[HSE06-D3(BJ)//r²SCAN+rVV10] Si(110), with one H on each top Si atom, etch step (*Si)(*SiH)2SiBr + Br2(g) → (*Si)(*SiH)SiBr2 + *SiHBr (Br2 breaking the Si-Si chain bond), 1.25 nm² cell (remark: not checked against measurements): adsorption energy before reaction (negative if bound) = -0.36 eV, reaction energy (from the separated reactants to the product, at the best site found) = -0.82 eV
[RPBE//r²SCAN+rVV10] Ge(100)-(2×1):Br with one Br on each dimer atom, etch step (*Ge)2GeBr2 + Br(g) → (*Ge)GeBr3 + *Ge• (Br• breaking the Ge-Ge back bond; once the site has reacted with 1 Br2), cell area 1.28 nm² (remark: not checked against measurements; includes the strain of a crowded layer; one ligand starts as a bridge to another atom; without the halogen atom's spin-orbit coupling): adsorption energy before reaction (negative if bound) = -0.20 eV
[HSE06-D3(BJ)//r²SCAN+rVV10] low-cristobalite SiO2(101) carrying 4.9 single silanol (≡Si–OH) sites per nm², etch step (*O)SiF3 + ClF3(g) → *OClF2 + SiF4(g) (ClF3 breaking the last Si-O back bond; once the site has reacted with 2 HF), in-plane cell area of 1.63 nm² (remark: not checked against measurements): adsorption energy before reaction (negative if bound) = -0.37 eV, reaction energy (from the separated reactants to the separated products) = -0.01 eV, reaction energy (from the separated reactants to the separated products, at the best site found) = -0.47 eV, reaction energy (from the separated reactants to the adsorbed products, before desorption) = -0.22 eV